Simulation summary

O$_7$Sc$_2$SiSn (Cm) | MACE-MPA-0+D3(BJ) (machine-learned potential) | bulk modulus: 118 GPa
ordered Mg$_{0.1}$Cd$_{0.1}$Zn$_{0.8}$O (P3m1) | MACE-MPA-0 (machine-learned potential) | bulk modulus: 122 GPa
ordered Cd$_{0.5}$Hg$_{0.5}$Se$_{0.5}$Te$_{0.5}$ (Pmm2) | PET-OMat-S (machine-learned potential) | bulk modulus: 38 GPa
rutile HfO$_2$ (P4$_2$/mnm) | PET-MAD-S 1.6 (machine-learned potential) | bulk modulus: 223 GPa [observed: HfO2 (PbCl2 type, Pnma): bulk modulus = 340 GPa]
InN$_4$Sc$_2$Y (P2/m) | PET-OMat-S (machine-learned potential) | bulk modulus: 173 GPa
SSeSn (P3m1), constrained to the GeSSe lattice | PET-MAD-S 1.6+D3(BJ) (machine-learned potential) | bulk modulus: 73 GPa
Rh (Fm-3m) | GFN1-xTB (tight binding) | bulk modulus: 194 GPa [observed: bulk modulus = 266.5 GPa (300 K)]
In6P5As (P3m1) | SevenNet-0 (machine-learned potential) | bulk modulus: 55 GPa
As$_3$Ca$_2$In$_3$ (P4mm) | PET-OMat-S (machine-learned potential) | bulk modulus: 32 GPa
O$_3$SnZr (Pm-3m), constrained to the PbZrO$_3$ lattice | PBE | bulk modulus: 149 GPa
As$_2$Ga$_3$P (P3m1) | PBEsol | bulk modulus: 74 GPa
B32 LiZn | PBEsol | bulk modulus: 49 GPa